Mn substituting for Ru at the Σ5 (310)[001] symmetric tilt grain boundary in CsCl-type RuAl, substituting for Ru 1.7 Å from the boundary plane, one solute atom per 0.84 nm² by r2SCAN meta-GGA (remark: not checked against measurements) → segregation energy from a substitutional site in bulk RuAl (negative if bound) 0.24 eV